Calculated properties

## AlGa2InO6 (R3, rhombohedral), ordering with R3 symmetry, 23% of pairs unlike
MACE-MPA-0+D3(BJ) (machine-learned potential) results
energy relative to the R3 order with 54% unlike pairs: 4.868 meV/atom